HSE06 run on free-standing 1T-PtSe2 monolayer with Br at the Se site (remark: a charge is only barely stable; such values missed their lab check) finished: (0/-1) acceptor level above the valence band = 1.84 eV, (0/-1) acceptor level below the conduction band = 0.14 eV, position of the 0/-1 defect transition level relative to E_vac = -4.29 eV
HSE06 on r2SCAN geometries run on extra Ag atom in phosphosilicate glass with one P to eight Si, mean of per-cell minimum-energy sites (remark: not checked against measurements; the glass is a bond-switching model; an electronic state is unsure; inside a band) finished: (+2/+1) double donor level above the valence band = -0.38 eV
r2SCAN+rVV10 with HSE06 band edges run on rhombohedral Bi3SbTe6 in R-3m, rhombohedral, interstitial Au, ordered alloy (remark: a lower state may be missing; spin-orbit coupling matters here, and is left out; less sure for a partly filled d or f shell; a charge may not be stable; this method missed its lab check) finished: (+1/-1) transition level above the valence band = 0.67 eV, (+1/-1) transition level below the conduction band = 0.03 eV
G0W0@r2SCAN + r2SCAN relaxation energies run on cubic ordered Ga0.875Al0.125As in F-43m, cubic, Ti-on-Al substitution, ordered alloy (remark: spin-orbit coupling matters here, and is left out; less sure for a partly filled d or f shell; not converged with the cell's size; not checked against measurements) finished: (+1/0) donor level above the valence band = 0.84 eV
HSE06 run on cubic Dy2O3 (dysprosium oxide) in Ia-3, cubic, Br-on-O substitution (remark: a lower state may be missing; a charge may not be stable; the host's gap may be too narrow; this method missed its lab check; 4f levels left out) finished: (0/-1) acceptor level above the valence band = 5.40 eV, (0/-1) acceptor level below the conduction band = 0.06 eV
r2SCAN+rVV10 on r2SCAN geometries run on interstitial W atom in amorphous hydrogenated silicon carbonitride, a-SiCN:H, containing 39 at.% H, mean of per-cell minimum-energy sites (remark: not checked against measurements; the glass is a bond-switching model; inside a band) finished: (+3/+2) triple donor level above the valence band = -0.62 eV
DD-r2SCAN run on ordered Hf0.5Zr0.5O2 in Pc, monoclinic, W-on-Hf substitution next to a Si-on-Hf substitution, ordered alloy, ground-state structure in each charge state (remark: not checked against measurements) finished: (+2/+1) double donor level above the valence band = 3.59 eV, d(E_T − E_V)/dp, +2/+1 level = 13 meV/GPa, pressure coefficient of E_C − ε(+2/+1) = 1 meV/GPa
HSE06 run on cubic GaAs, Cr-on-Ga substitution, lowest-energy configuration for each charge state finished: (0/-1) acceptor level above the valence band = 0.59 eV, d(E_T − E_V)/dp, 0/-1 level = 16 meV/GPa, pressure coefficient of E_C − ε(0/-1) = 101 meV/GPa; vs expt.: GaAs (F-43m): defect level above the valence band = 0.8 eV (for Cr, acceptor, neutral to singly ionized, substitutional metal site)